Relaxed structures from a DFT study of CoCp2 adsorbed on Co/Si-terminated CoSi(100) precovered with 2.6 N(CH3)2 per nm²

They can include metastable forms and reference structures, such as a clean host or a free molecule. Learned potentials proposed many of the starting structures, and made any amorphous part.

A slab (C8Co64H24N4Si64), relaxed in rev-vdW-DF2 with the first 64 atoms held:
164
Lattice="12.4992 0 0 0 12.4992 0 0 0 25" pbc="T T F"
Co 0 2.219 6
Co 6.25 2.219 6
Co 3.125 5.344 6
Co 9.374 5.344 6
Co 0 8.469 6
Co 6.25 8.469 6
Co 3.125 11.594 6
Co 9.374 11.594 6
Si 0.983 0 6.055
Si 7.232 0 6.055
Si 4.107 3.125 6.055
Si 10.357 3.125 6.055
Si 0.983 6.25 6.055
Si 7.232 6.25 6.055
Si 4.107 9.374 6.055
Si 10.357 9.374 6.055
Si 4.687 0.58 6.874
Si 10.937 0.58 6.874
Co 2.468 1.562 6.929
Co 8.718 1.562 6.929
Si 1.562 3.704 6.874
Si 7.812 3.704 6.874
Co 5.593 4.687 6.929
Co 11.842 4.687 6.929
Si 4.687 6.829 6.874
Si 10.937 6.829 6.874
Co 2.468 7.812 6.929
Co 8.718 7.812 6.929
Si 1.562 9.954 6.874
Si 7.812 9.954 6.874
Co 5.593 10.937 6.929
Co 11.842 10.937 6.929
Co 4.687 2.468 8.21
Co 10.937 2.468 8.21
Co 1.562 5.593 8.21
Co 7.812 5.593 8.21
Co 4.687 8.718 8.21
Co 10.937 8.718 8.21
Co 1.562 11.842 8.21
Co 7.812 11.842 8.21
Si 0.58 1.562 8.264
Si 6.829 1.562 8.264
Si 3.704 4.687 8.264
Si 9.954 4.687 8.264
Si 0.58 7.812 8.264
Si 6.829 7.812 8.264
Si 3.704 10.937 8.264
Si 9.954 10.937 8.264
Co 5.344 0 9.139
Co 11.594 0 9.139
Si 3.125 0.983 9.084
Si 9.374 0.983 9.084
Co 2.219 3.125 9.139
Co 8.469 3.125 9.139
Si 0 4.107 9.084
Si 6.25 4.107 9.084
Co 5.344 6.25 9.139
Co 11.594 6.25 9.139
Si 3.125 7.232 9.084
Si 9.374 7.232 9.084
Co 2.219 9.374 9.139
Co 8.469 9.374 9.139
Si 0 10.357 9.084
Si 6.25 10.357 9.084
Co 0.014 2.215 10.418
Co 6.256 2.217 10.426
Co 3.131 5.342 10.426
Co 9.389 5.34 10.418
Co 0.006 8.467 10.426
Co 6.264 8.465 10.418
Co 3.139 11.59 10.418
Co 9.38 11.592 10.426
Si 4.111 3.121 10.49
Si 10.356 3.116 10.49
Si 0.986 6.246 10.49
Si 7.231 6.241 10.49
Si 4.106 9.366 10.49
Si 10.36 9.371 10.491
Si 0.981 12.49 10.49
Si 7.236 12.496 10.491
Si 4.68 0.572 11.302
Si 10.959 0.557 11.309
Co 2.481 1.535 11.308
Co 8.742 1.53 11.346
Si 1.555 3.697 11.302
Si 7.834 3.682 11.309
Co 5.618 4.655 11.346
Co 11.855 4.66 11.308
Si 4.71 6.807 11.309
Si 10.93 6.822 11.302
Co 2.493 7.78 11.346
Co 8.73 7.785 11.309
Si 1.585 9.931 11.309
Si 7.805 9.947 11.302
Co 5.606 10.909 11.309
Co 11.867 10.905 11.346
Co 4.728 2.511 12.622
Co 10.968 2.462 12.591
Co 1.603 5.636 12.622
Co 7.843 5.587 12.591
Co 4.718 8.711 12.591
Co 10.978 8.761 12.622
Co 1.593 11.836 12.591
Co 7.853 11.886 12.623
Si 6.824 1.558 12.737
Si 3.699 4.683 12.736
Si 0.574 7.808 12.737
Si 9.949 10.933 12.737
Si 0.589 1.522 12.833
Si 9.963 4.647 12.833
Si 6.838 7.771 12.834
Si 3.714 10.896 12.833
Co 2.195 3.073 13.401
Co 11.569 6.198 13.401
Co 8.445 9.322 13.402
Co 5.32 12.447 13.402
Si 3.214 0.941 13.455
Co 8.441 3.07 13.479
Si 0.089 4.066 13.455
Co 5.316 6.194 13.481
Si 9.464 7.191 13.456
Co 2.191 9.319 13.481
Si 6.339 10.316 13.456
Co 11.566 12.445 13.481
Si 9.491 0.921 13.612
Si 6.366 4.044 13.611
Si 3.241 7.169 13.611
Si 0.116 10.294 13.612
N 8.84 1.808 15.107
N 5.713 4.927 15.107
N 2.589 8.052 15.107
N 11.965 11.182 15.107
H 6.965 0.822 15.293
H 3.84 3.937 15.289
H 0.715 7.066 15.291
H 10.089 10.198 15.294
H 10.748 2.677 15.428
H 7.62 5.797 15.432
H 4.499 8.916 15.43
H 1.376 12.045 15.427
C 7.731 1.298 15.924
C 4.606 4.41 15.922
C 1.482 7.539 15.923
C 10.856 10.673 15.924
C 9.857 2.392 16.001
C 6.729 5.509 16.004
C 3.608 8.631 16.003
C 0.485 11.763 16.001
H 0.078 0.164 16.493
H 7.264 2.128 16.483
H 9.447 3.292 16.492
H 4.138 5.235 16.487
H 6.319 6.405 16.499
H 1.016 8.365 16.488
H 3.202 9.529 16.5
H 10.391 11.503 16.484
H 8.098 0.545 16.648
H 4.974 3.653 16.64
H 1.849 6.782 16.642
H 11.222 9.919 16.647
H 10.148 1.665 16.784
H 7.02 4.778 16.783
H 3.898 7.899 16.782
H 0.774 11.034 16.782

A slab (C8Co64H24N4Si64), relaxed in rev-vdW-DF2 with the first 64 atoms held:
164
Lattice="12.4992 0 0 0 12.4992 0 0 0 25" pbc="T T F"
Co 0 2.219 6
Co 6.25 2.219 6
Co 3.125 5.344 6
Co 9.374 5.344 6
Co 0 8.469 6
Co 6.25 8.469 6
Co 3.125 11.594 6
Co 9.374 11.594 6
Si 0.983 0 6.055
Si 7.232 0 6.055
Si 4.107 3.125 6.055
Si 10.357 3.125 6.055
Si 0.983 6.25 6.055
Si 7.232 6.25 6.055
Si 4.107 9.374 6.055
Si 10.357 9.374 6.055
Si 4.687 0.58 6.874
Si 10.937 0.58 6.874
Co 2.468 1.562 6.929
Co 8.718 1.562 6.929
Si 1.562 3.704 6.874
Si 7.812 3.704 6.874
Co 5.593 4.687 6.929
Co 11.842 4.687 6.929
Si 4.687 6.829 6.874
Si 10.937 6.829 6.874
Co 2.468 7.812 6.929
Co 8.718 7.812 6.929
Si 1.562 9.954 6.874
Si 7.812 9.954 6.874
Co 5.593 10.937 6.929
Co 11.842 10.937 6.929
Co 4.687 2.468 8.21
Co 10.937 2.468 8.21
Co 1.562 5.593 8.21
Co 7.812 5.593 8.21
Co 4.687 8.718 8.21
Co 10.937 8.718 8.21
Co 1.562 11.842 8.21
Co 7.812 11.842 8.21
Si 0.58 1.562 8.264
Si 6.829 1.562 8.264
Si 3.704 4.687 8.264
Si 9.954 4.687 8.264
Si 0.58 7.812 8.264
Si 6.829 7.812 8.264
Si 3.704 10.937 8.264
Si 9.954 10.937 8.264
Co 5.344 0 9.139
Co 11.594 0 9.139
Si 3.125 0.983 9.084
Si 9.374 0.983 9.084
Co 2.219 3.125 9.139
Co 8.469 3.125 9.139
Si 0 4.107 9.084
Si 6.25 4.107 9.084
Co 5.344 6.25 9.139
Co 11.594 6.25 9.139
Si 3.125 7.232 9.084
Si 9.374 7.232 9.084
Co 2.219 9.374 9.139
Co 8.469 9.374 9.139
Si 0 10.357 9.084
Si 6.25 10.357 9.084
Co 0.016 2.22 10.425
Co 6.266 2.22 10.425
Co 3.137 5.343 10.416
Co 9.386 5.343 10.416
Co 0.016 8.47 10.425
Co 6.266 8.47 10.425
Co 3.137 11.592 10.416
Co 9.386 11.592 10.416
Si 4.116 3.119 10.49
Si 10.365 3.119 10.489
Si 0.977 6.248 10.491
Si 7.226 6.248 10.491
Si 4.116 9.369 10.489
Si 10.365 9.369 10.489
Si 0.976 12.498 10.491
Si 7.226 12.498 10.491
Si 4.702 0.572 11.325
Si 10.951 0.572 11.325
Co 2.485 1.531 11.307
Co 8.735 1.531 11.307
Si 1.567 3.685 11.291
Si 7.817 3.685 11.291
Si 4.702 6.821 11.325
Si 10.951 6.821 11.325
Co 2.485 7.781 11.307
Co 8.735 7.781 11.307
Si 1.567 9.935 11.291
Si 7.817 9.935 11.291
Co 5.609 4.666 11.352
Co 11.858 4.666 11.352
Co 5.609 10.915 11.352
Co 11.858 10.915 11.352
Co 4.738 2.498 12.608
Co 10.987 2.498 12.608
Co 1.582 5.599 12.589
Co 7.832 5.599 12.589
Co 4.737 8.748 12.607
Co 10.987 8.748 12.608
Co 1.582 11.848 12.589
Co 7.831 11.848 12.59
Si 3.697 4.69 12.736
Si 9.947 4.69 12.736
Si 3.697 10.94 12.735
Si 9.947 10.94 12.736
Si 0.597 1.536 12.865
Si 6.846 1.536 12.865
Si 0.597 7.785 12.865
Si 6.846 7.785 12.865
Co 2.226 3.075 13.386
Co 8.476 3.075 13.386
Co 2.226 9.325 13.385
Co 8.476 9.325 13.386
Si 3.202 0.96 13.477
Si 9.451 0.96 13.477
Co 5.277 6.217 13.525
Co 11.527 6.217 13.525
Si 3.202 7.21 13.477
Si 9.451 7.21 13.477
Co 5.277 12.466 13.525
Co 11.527 12.467 13.525
Si 0.117 4.023 13.572
Si 6.367 4.023 13.572
Si 0.117 10.272 13.573
Si 6.366 10.272 13.572
N 5.733 4.889 15.084
N 11.982 4.888 15.084
N 5.73 11.136 15.084
N 11.981 11.138 15.084
H 3.861 3.897 15.269
H 10.11 3.896 15.268
H 3.855 10.148 15.266
H 10.107 10.149 15.267
H 1.381 5.779 15.404
H 7.632 5.78 15.402
H 1.382 12.025 15.405
H 7.63 12.024 15.407
C 4.644 4.341 15.904
C 10.893 4.34 15.904
C 4.639 10.589 15.902
C 10.89 10.592 15.903
C 0.515 5.439 15.984
C 6.766 5.44 15.984
C 0.514 11.687 15.985
C 6.761 11.685 15.986
H 0.101 0.048 16.54
H 6.348 0.044 16.543
H 4.195 5.145 16.512
H 10.444 5.143 16.512
H 0.101 6.296 16.541
H 6.353 6.298 16.54
H 4.191 11.393 16.511
H 10.442 11.396 16.511
H 11.275 3.549 16.576
H 5.027 3.552 16.578
H 5.019 9.797 16.575
H 11.271 9.801 16.577
H 0.846 4.669 16.709
H 7.096 4.671 16.709
H 0.841 10.918 16.711
H 7.089 10.916 16.712

A slab (C8Co64H24N4Si64), relaxed in rev-vdW-DF2 with the first 64 atoms held:
164
Lattice="12.4992 0 0 0 12.4992 0 0 0 25" pbc="T T F"
Co 0 2.219 6
Co 6.25 2.219 6
Co 3.125 5.344 6
Co 9.374 5.344 6
Co 0 8.469 6
Co 6.25 8.469 6
Co 3.125 11.594 6
Co 9.374 11.594 6
Si 0.983 0 6.055
Si 7.232 0 6.055
Si 4.107 3.125 6.055
Si 10.357 3.125 6.055
Si 0.983 6.25 6.055
Si 7.232 6.25 6.055
Si 4.107 9.374 6.055
Si 10.357 9.374 6.055
Si 4.687 0.58 6.874
Si 10.937 0.58 6.874
Co 2.468 1.562 6.929
Co 8.718 1.562 6.929
Si 1.562 3.704 6.874
Si 7.812 3.704 6.874
Co 5.593 4.687 6.929
Co 11.842 4.687 6.929
Si 4.687 6.829 6.874
Si 10.937 6.829 6.874
Co 2.468 7.812 6.929
Co 8.718 7.812 6.929
Si 1.562 9.954 6.874
Si 7.812 9.954 6.874
Co 5.593 10.937 6.929
Co 11.842 10.937 6.929
Co 4.687 2.468 8.21
Co 10.937 2.468 8.21
Co 1.562 5.593 8.21
Co 7.812 5.593 8.21
Co 4.687 8.718 8.21
Co 10.937 8.718 8.21
Co 1.562 11.842 8.21
Co 7.812 11.842 8.21
Si 0.58 1.562 8.264
Si 6.829 1.562 8.264
Si 3.704 4.687 8.264
Si 9.954 4.687 8.264
Si 0.58 7.812 8.264
Si 6.829 7.812 8.264
Si 3.704 10.937 8.264
Si 9.954 10.937 8.264
Co 5.344 0 9.139
Co 11.594 0 9.139
Si 3.125 0.983 9.084
Si 9.374 0.983 9.084
Co 2.219 3.125 9.139
Co 8.469 3.125 9.139
Si 0 4.107 9.084
Si 6.25 4.107 9.084
Co 5.344 6.25 9.139
Co 11.594 6.25 9.139
Si 3.125 7.232 9.084
Si 9.374 7.232 9.084
Co 2.219 9.374 9.139
Co 8.469 9.374 9.139
Si 0 10.357 9.084
Si 6.25 10.357 9.084
Co 0.012 2.218 10.426
Co 6.26 2.219 10.417
Co 3.135 5.343 10.417
Co 9.386 5.343 10.426
Co 0.01 8.468 10.417
Co 6.261 8.468 10.426
Co 3.136 11.593 10.426
Co 9.384 11.593 10.417
Si 4.114 3.116 10.492
Si 10.355 3.122 10.486
Si 0.99 6.241 10.493
Si 7.23 6.247 10.486
Si 4.105 9.372 10.486
Si 10.364 9.365 10.492
Si 0.98 12.497 10.486
Si 7.239 12.49 10.493
Si 4.683 0.578 11.305
Si 10.943 0.553 11.337
Co 2.485 1.539 11.309
Co 8.731 1.54 11.308
Si 1.558 3.702 11.305
Si 7.818 3.678 11.337
Co 5.606 4.664 11.308
Co 11.86 4.664 11.309
Si 4.693 6.803 11.337
Si 10.933 6.827 11.305
Co 2.482 7.789 11.308
Co 8.735 7.789 11.309
Si 1.569 9.928 11.337
Si 7.808 9.952 11.305
Co 5.61 10.914 11.309
Co 11.856 10.914 11.308
Co 4.763 2.512 12.639
Co 10.951 2.469 12.59
Co 1.639 5.637 12.639
Co 7.826 5.593 12.59
Co 4.702 8.718 12.59
Co 11.013 8.762 12.639
Co 1.577 11.843 12.59
Co 7.888 11.887 12.639
Si 0.589 1.521 12.842
Si 6.856 1.537 12.751
Si 9.963 4.646 12.841
Si 3.731 4.662 12.751
Si 0.607 7.787 12.751
Si 6.838 7.77 12.842
Si 3.713 10.895 12.841
Si 9.981 10.911 12.751
Co 2.196 3.077 13.401
Co 11.571 6.202 13.401
Co 8.446 9.327 13.401
Co 5.321 12.452 13.401
Si 3.211 0.948 13.461
Co 8.48 3.006 13.499
Si 0.086 4.073 13.461
Co 5.355 6.129 13.498
Si 9.46 7.198 13.461
Co 2.231 9.255 13.499
Si 6.336 10.323 13.461
Co 11.605 12.379 13.498
Si 9.469 0.944 13.643
Si 6.343 4.068 13.642
Si 3.219 7.194 13.643
Si 0.094 10.317 13.642
N 10.451 0.343 15.128
N 7.325 3.469 15.128
N 4.201 6.592 15.128
N 1.075 9.719 15.128
H 6.322 1.61 15.37
H 11.31 2.262 15.392
H 3.193 4.735 15.367
H 8.179 5.391 15.39
H 0.072 7.859 15.369
H 5.061 8.511 15.392
H 9.443 10.985 15.367
H 1.93 11.64 15.391
C 11.048 1.378 15.989
C 6.834 2.372 15.975
C 7.915 4.509 15.988
C 3.707 5.496 15.973
C 4.798 7.628 15.989
C 0.584 8.621 15.974
C 1.666 10.758 15.988
C 9.957 11.745 15.973
H 11.962 0.988 16.467
H 7.68 1.894 16.499
H 8.827 4.122 16.474
H 4.55 5.015 16.498
H 5.712 7.238 16.467
H 1.43 8.143 16.499
H 2.579 10.371 16.473
H 10.801 11.264 16.497
H 6.122 2.756 16.728
H 2.994 5.881 16.726
H 12.371 9.006 16.728
H 9.245 12.131 16.727
H 10.335 1.678 16.78
H 7.197 4.811 16.774
H 4.085 7.929 16.779
H 0.948 11.059 16.775

A slab (C8Co64H24N4Si64), relaxed in rev-vdW-DF2 with the first 64 atoms held:
164
Lattice="12.4992 0 0 0 12.4992 0 0 0 25" pbc="T T F"
Co 0 2.219 6
Co 6.25 2.219 6
Co 3.125 5.344 6
Co 9.374 5.344 6
Co 0 8.469 6
Co 6.25 8.469 6
Co 3.125 11.594 6
Co 9.374 11.594 6
Si 0.983 0 6.055
Si 7.232 0 6.055
Si 4.107 3.125 6.055
Si 10.357 3.125 6.055
Si 0.983 6.25 6.055
Si 7.232 6.25 6.055
Si 4.107 9.374 6.055
Si 10.357 9.374 6.055
Si 4.687 0.58 6.874
Si 10.937 0.58 6.874
Co 2.468 1.562 6.929
Co 8.718 1.562 6.929
Si 1.562 3.704 6.874
Si 7.812 3.704 6.874
Co 5.593 4.687 6.929
Co 11.842 4.687 6.929
Si 4.687 6.829 6.874
Si 10.937 6.829 6.874
Co 2.468 7.812 6.929
Co 8.718 7.812 6.929
Si 1.562 9.954 6.874
Si 7.812 9.954 6.874
Co 5.593 10.937 6.929
Co 11.842 10.937 6.929
Co 4.687 2.468 8.21
Co 10.937 2.468 8.21
Co 1.562 5.593 8.21
Co 7.812 5.593 8.21
Co 4.687 8.718 8.21
Co 10.937 8.718 8.21
Co 1.562 11.842 8.21
Co 7.812 11.842 8.21
Si 0.58 1.562 8.264
Si 6.829 1.562 8.264
Si 3.704 4.687 8.264
Si 9.954 4.687 8.264
Si 0.58 7.812 8.264
Si 6.829 7.812 8.264
Si 3.704 10.937 8.264
Si 9.954 10.937 8.264
Co 5.344 0 9.139
Co 11.594 0 9.139
Si 3.125 0.983 9.084
Si 9.374 0.983 9.084
Co 2.219 3.125 9.139
Co 8.469 3.125 9.139
Si 0 4.107 9.084
Si 6.25 4.107 9.084
Co 5.344 6.25 9.139
Co 11.594 6.25 9.139
Si 3.125 7.232 9.084
Si 9.374 7.232 9.084
Co 2.219 9.374 9.139
Co 8.469 9.374 9.139
Si 0 10.357 9.084
Si 6.25 10.357 9.084
Co 0.018 2.219 10.424
Co 6.268 2.219 10.424
Co 3.139 5.352 10.415
Co 9.389 5.352 10.415
Co 0.012 8.464 10.425
Co 6.262 8.464 10.425
Co 3.134 11.585 10.427
Co 9.383 11.585 10.427
Si 4.117 3.124 10.488
Si 10.367 3.124 10.488
Si 0.983 6.251 10.485
Si 7.232 6.251 10.485
Si 4.108 9.369 10.496
Si 10.358 9.369 10.496
Si 0.98 12.49 10.482
Si 7.229 12.49 10.482
Si 4.691 0.572 11.294
Si 10.941 0.572 11.294
Co 2.484 1.534 11.293
Co 8.733 1.534 11.293
Si 1.573 3.691 11.284
Si 7.822 3.691 11.284
Co 5.614 4.665 11.345
Co 11.864 4.665 11.345
Si 4.696 6.824 11.329
Si 10.946 6.824 11.329
Co 2.492 7.806 11.332
Co 8.742 7.806 11.332
Si 1.561 9.928 11.338
Si 7.81 9.928 11.338
Co 5.589 10.907 11.316
Co 11.839 10.907 11.316
Co 4.744 2.495 12.605
Co 10.994 2.495 12.605
Co 1.583 5.597 12.587
Co 7.833 5.597 12.587
Co 4.734 8.757 12.643
Co 10.983 8.757 12.643
Co 1.573 11.843 12.582
Co 7.822 11.843 12.582
Si 3.704 4.707 12.732
Si 9.953 4.707 12.732
Si 0.588 7.762 12.76
Si 6.838 7.762 12.76
Si 0.62 1.544 12.881
Si 6.87 1.544 12.881
Si 3.698 10.901 12.854
Si 9.947 10.901 12.854
Si 3.206 0.941 13.435
Si 9.455 0.941 13.435
Co 2.244 3.077 13.369
Co 8.494 3.077 13.369
Co 5.317 12.466 13.398
Co 11.566 12.466 13.398
Si 0.125 4.011 13.547
Si 6.375 4.011 13.547
Co 5.295 6.207 13.523
Co 11.545 6.207 13.523
Si 3.204 7.194 13.523
Si 9.453 7.194 13.523
Co 2.187 9.26 13.538
Co 8.437 9.26 13.538
Si 0.035 10.358 13.576
Si 6.285 10.358 13.576
N 5.739 4.831 15.078
N 11.989 4.831 15.078
N 0.975 9.812 15.096
N 7.225 9.811 15.096
H 3.841 3.878 15.225
H 10.091 3.878 15.225
H 1.879 11.715 15.337
H 8.129 11.715 15.338
H 6.154 7.998 15.354
H 12.404 7.999 15.354
H 1.383 5.716 15.455
H 7.632 5.716 15.455
C 4.64 4.266 15.875
C 10.89 4.267 15.876
C 0.548 5.27 16.01
C 6.797 5.27 16.01
C 0.419 8.76 15.959
C 6.668 8.76 15.959
C 1.557 10.864 15.95
C 7.806 10.864 15.95
H 5.004 3.431 16.502
H 11.254 3.431 16.503
H 4.218 5.049 16.528
H 10.467 5.05 16.528
H 1.231 8.278 16.53
H 7.479 8.278 16.531
H 2.43 10.462 16.492
H 8.679 10.462 16.492
H 0.924 4.409 16.596
H 7.173 4.409 16.596
H 0.138 6.015 16.711
H 6.387 6.015 16.711
H 5.938 9.194 16.667
H 12.189 9.194 16.668
H 0.809 11.215 16.686
H 7.059 11.215 16.686

A slab (C18Co65H34N4Si64, net moment 0.5 μB), relaxed in rev-vdW-DF2 with the first 64 atoms held:
185
Lattice="12.4992 0 0 0 12.4992 0 0 0 27.5" pbc="T T F"
Co 0 2.219 6
Co 6.25 2.219 6
Co 3.125 5.344 6
Co 9.374 5.344 6
Co 0 8.469 6
Co 6.25 8.469 6
Co 3.125 11.594 6
Co 9.374 11.594 6
Si 0.983 0 6.055
Si 7.232 0 6.055
Si 4.107 3.125 6.055
Si 10.357 3.125 6.055
Si 0.983 6.25 6.055
Si 7.232 6.25 6.055
Si 4.107 9.374 6.055
Si 10.357 9.374 6.055
Si 4.687 0.58 6.874
Si 10.937 0.58 6.874
Co 2.468 1.562 6.929
Co 8.718 1.562 6.929
Si 1.562 3.704 6.874
Si 7.812 3.704 6.874
Co 5.593 4.687 6.929
Co 11.842 4.687 6.929
Si 4.687 6.829 6.874
Si 10.937 6.829 6.874
Co 2.468 7.812 6.929
Co 8.718 7.812 6.929
Si 1.562 9.954 6.874
Si 7.812 9.954 6.874
Co 5.593 10.937 6.929
Co 11.842 10.937 6.929
Co 4.687 2.468 8.21
Co 10.937 2.468 8.21
Co 1.562 5.593 8.21
Co 7.812 5.593 8.21
Co 4.687 8.718 8.21
Co 10.937 8.718 8.21
Co 1.562 11.842 8.21
Co 7.812 11.842 8.21
Si 0.58 1.562 8.264
Si 6.829 1.562 8.264
Si 3.704 4.687 8.264
Si 9.954 4.687 8.264
Si 0.58 7.812 8.264
Si 6.829 7.812 8.264
Si 3.704 10.937 8.264
Si 9.954 10.937 8.264
Co 5.344 0 9.138
Co 11.594 0 9.138
Si 3.125 0.983 9.084
Si 9.374 0.983 9.084
Co 2.219 3.125 9.138
Co 8.469 3.125 9.138
Si 0 4.107 9.084
Si 6.25 4.107 9.084
Co 5.344 6.25 9.138
Co 11.594 6.25 9.138
Si 3.125 7.232 9.084
Si 9.374 7.232 9.084
Co 2.219 9.374 9.138
Co 8.469 9.374 9.138
Si 0 10.357 9.084
Si 6.25 10.357 9.084
Co 0.008 2.213 10.43
Co 6.264 2.217 10.415
Co 3.136 5.348 10.42
Co 9.388 5.345 10.421
Co 0.023 8.475 10.419
Co 6.257 8.465 10.418
Co 3.137 11.592 10.435
Co 9.39 11.588 10.42
Si 4.1 3.117 10.49
Si 10.362 3.116 10.484
Si 0.982 6.242 10.494
Si 7.24 6.252 10.487
Si 4.103 9.381 10.487
Si 10.36 9.362 10.479
Si 0.989 12.496 10.487
Si 7.237 12.497 10.494
Si 4.704 0.557 11.295
Si 10.927 0.561 11.34
Co 8.724 1.542 11.304
Si 1.578 3.67 11.32
Si 7.808 3.701 11.293
Co 5.605 4.655 11.301
Co 11.868 4.652 11.337
Si 4.691 6.814 11.285
Si 10.965 6.81 11.3
Co 2.459 7.812 11.342
Co 8.739 7.794 11.346
Si 1.576 9.946 11.337
Si 7.821 9.943 11.32
Co 5.621 10.905 11.304
Co 11.854 10.932 11.31
Co 2.487 1.518 11.36
Co 4.728 2.46 12.581
Co 10.957 2.483 12.602
Co 1.59 5.58 12.595
Co 7.859 5.638 12.608
Co 4.72 8.734 12.59
Co 10.961 8.713 12.589
Co 1.588 11.855 12.62
Co 7.879 11.883 12.617
Si 9.969 4.686 12.746
Si 6.826 7.816 12.738
Si 9.962 10.875 12.743
Si 0.549 1.52 12.767
Si 3.711 4.634 12.845
Si 0.588 7.776 12.835
Si 6.861 1.562 12.87
Si 3.727 10.91 12.852
Co 8.46 3.11 13.395
Si 6.348 4.076 13.45
Co 5.331 6.191 13.385
Si 3.234 7.145 13.425
Si 0.028 10.303 13.447
Co 5.363 12.442 13.392
Co 2.184 3.05 13.477
Co 11.589 6.191 13.454
Co 8.406 9.333 13.524
Si 6.333 10.336 13.482
Co 11.549 12.379 13.544
Si 3.264 0.897 13.573
Si 9.41 0.988 13.559
Si 0.083 4.029 13.61
Si 9.495 7.149 13.568
Co 2.218 9.286 13.593
N 10.27 0.364 15.097
N 2.696 1.8 15.1
N 11.982 4.982 15.12
N 8.86 7.979 15.104
H 4.604 2.692 15.342
H 6.959 7.032 15.262
H 9.176 11.052 15.273
H 0.872 0.763 15.361
H 11.294 2.171 15.437
H 10.034 4.169 15.367
H 1.452 5.691 15.393
H 10.738 8.893 15.469
H 1.799 11.002 15.518
C 2.432 10.126 15.608
H 0.912 8.447 15.747
C 1.956 8.751 15.73
C 7.761 7.426 15.906
C 9.647 11.814 15.911
C 1.637 1.279 15.963
C 10.775 1.395 16.009
C 3.754 2.365 15.953
C 10.827 4.651 15.959
C 0.556 5.479 15.991
C 9.901 8.456 16.03
C 3.761 10.173 16.195
H 4.396 11.058 16.224
H 10.414 5.572 16.406
C 3.004 8.008 16.418
H 1.158 2.106 16.517
H 3.359 3.236 16.506
H 0.23 6.404 16.503
H 8.12 6.6 16.549
H 7.345 8.222 16.549
H 10.416 11.336 16.543
H 9.941 1.852 16.575
C 4.139 8.857 16.587
H 8.864 12.247 16.564
H 2.051 0.561 16.7
H 11.476 0.943 16.732
H 4.108 1.612 16.686
H 2.967 6.949 16.664
H 10.28 7.625 16.656
H 9.474 9.217 16.703
H 11.122 3.977 16.785
H 0.809 4.727 16.767
H 5.108 8.556 16.978
Co 2.571 9.506 17.696
H 0.576 11.434 18.248
H 12.492 8.817 18.631
C 1.224 10.696 18.716
C 0.917 9.314 18.914
C 2.553 10.927 19.197
H 3.085 11.875 19.167
C 2.059 8.693 19.517
C 3.062 9.694 19.709
H 2.15 7.641 19.776
H 4.052 9.535 20.129
